DFT results

compound, symmetry, theory, formation energy [eV atom⁻¹]
MgZr2Au3, P4/mmm, r2SCAN+rVV10, -0.56